When Ir₇Hf [No. 225] is calculated with LDA, the DOS within ~0.2 eV of E_F is 0.749 states/eV per atom. When PdVS₂ [No. 187] is calculated with OFR2, the DOS within ~0.2 eV of E_F is 0.575 states/eV per atom and the ⟨v_F⟩ is 3.012 10⁵ m/s. We ran WC on PdRuHf₂ [No. 225] and found that its DOS within ~0.2 eV of E_F is 0.751 states/eV per atom and its ⟨v_F⟩ is 4.497 10⁵ m/s. We ran LDA on titanium digermanide [No. 180] and found that its DOS within ~0.2 eV of E_F is 0.455 states/eV per atom.